Computed values

Task: estimate the rev-vdW-DF2 result for Ag2Sr2SeTeF2 in Cmm2 (remark: doubtful: it includes the strain energy of another functional's geometry).
Answer: configurational energy (P4mm ordering taken as zero) 0.665 meV atom⁻¹

Task: estimate the HSE06 result for Mg3Be2Se2Te3 in Imm2.
Answer: computed smallest valence-to-conduction band gap at the same k-point 2.902 eV

Task: estimate the MVS result for magnesium orthostannate (Mg2SnO4) in Cmc21.
Answer: computed electronic band gap 3.78 eV

Task: estimate the r2SCAN result for Rh3Mn2As in P-3m1.
Answer: N(E) within ~0.2 eV of E_F 0.305 states/eV per atom, spin polarisation near the Fermi level 87.87 % and largest atomic spin magnetic moment 3.876 μB

Q: What does HSE06 give for Ga4N2PAs in P3m1 (P3m1 chemical order, 10% hetero-pairs)?
A: The computed electronic band gap is 0.00 eV.

Task: estimate the PET-OMat-S (machine-learned potential) result for Pd9Fe2Mg in I4/mmm.
Answer: mean atomic volume 14.9 Å3/atom

Task: estimate the PBEsol result for SnY2C in P63/mmc (uniaxial strain ∥ [11-20]: -2.4%).
Answer: computed electronic band gap 0.00 eV

Task: estimate the rVV10 result for C3H5NTe2 in P-1 (on the lattice of C3H5NSe2).
Answer: lowest zone-center optical phonon frequency (negative if imaginary) 42.64 cm-1

Task: estimate the LDA result for Sb4S3 in R-3m ((0001) in-plane biaxial strain of -1%).
Answer: N(E) within ~0.4 eV of E_F 0.115 states/eV per atom

Task: estimate the PET-OMat-S (machine-learned potential) result for Co2Fe4Ti7 in C2/m (under 6 GPa).
Answer: mean atomic volume 13.1 Å3/atom

Task: estimate the optPBE-vdW result for AlNiPdHf in P-3m1.
Answer: E_f -0.72 eV/atom

Q: What does PET-OMat-S (machine-learned potential) give for SrRu2SiP in I4mm?
A: The elastic stiffness constant C44 is 60.99 GPa, the polycrystalline Poisson's ratio ν (Hill average) is 0.174, the longitudinal sound velocity v_l (polycrystalline) is 5.130 km s⁻¹, the polycrystalline transverse sound velocity is 3.223 km s⁻¹ and the θ_D from the mean sound velocity is 401.4 K.

Q: What does HSE06 give for SrCs2Se2O8 in R-3m?
A: The computed smallest valence-to-conduction band gap at the same k-point is 6.119 eV.

Q: What does EAM (force field) give for CoPt5 in P4/mmm (remark: without LO-TO splitting)?
A: The maximum zone-center phonon frequency (no LO-TO splitting) is 233 cm-1.

Task: estimate the PET-OMat-S (machine-learned potential) result for Sn4PdNi2 in R-3m.
Answer: VRH shear modulus G 37.86 GPa, E_VRH 100.4 GPa, elastic stiffness constant C11 137.8 GPa, elastic stiffness constant C12 83.71 GPa, elastic stiffness constant C13 66.83 GPa and elastic stiffness constant C33 154.5 GPa

Q: What does HSE06+D3 give for Xe in Im-3m (+1.2% shear strain between [001] and [110])?
A: The mean nearest-neighbour distance is 4.534 Å.

Task: estimate the rev-vdW-DF2 result for TaZrHfSe6 in R3.
Answer: N(E) within ~0.2 eV of E_F 0.400 states/eV per atom

Q: What does SevenNet-l3i5 (machine-learned potential) give for BiPd6Sc in P4/mmm?
A: The lowest zone-center optical phonon frequency (negative if imaginary) is 63.52 cm-1.

Q: What does GAM give for Mo5Co4Nb in P4/mmm (remark: doubtful)?
A: The N(E) within ~0.2 eV of E_F is 1.103 states/eV per atom.

Q: What does PBEsol+SOC give for FePt4Zn in P4/mmm (-4.5% biaxial strain in the (001) plane)?
A: The N(E) within ~0.2 eV of E_F is 0.619 states/eV per atom, the largest atomic spin magnetic moment is 2.781 μB and the maximum absolute site-resolved orbital moment m_orb is 0.064 μB.

Task: estimate the HSE06 result for ReMoNb2S8 in P3m1.
Answer: computed electronic band gap 0.00 eV

Q: What does WC give for Ga5N4P in I-4m2 ((001) in-plane biaxial strain of +0.5%)?
A: The N(E) within ~0.2 eV of E_F is 0.044 states/eV per atom.

Q: What does GLLB-SC give for carbon dioxide (CO2) in Pbcn (under 1 GPa) (remark: doubtful)?
A: The hole eff. mass (directional harmonic avg.) is 3.334 m_e.

Task: estimate the r2SCAN result for CdTiP2O8 in C2/m.
Answer: computed smallest valence-to-conduction band gap at the same k-point 2.619 eV